| crystal | symmetry | theory | density [g/cm³] | energy above competing phases [meV/atom] | cohesive energy [eV/atom] |
|---|---|---|---|---|---|
| Tl2ThTe3 | P2_1/m | r2SCAN+rVV10 | 7.60 | 19 | 4.00 |